Calculated properties

## MgRuY in #63
PET-OMAD-S (machine-learned potential) results
remark: doubtful: it relaxed to a cell whose proportions differ from the given one's by over 8%
energy of formation: -0.1 eV/atom

## herzenbergite (tin monosulfide)
DFT (PBEsol) results
remark: doubtful: it includes the strain energy of another functional's geometry
energy of formation: -0.5 eV/atom
observed: formation enthalpy -105 kJ/mol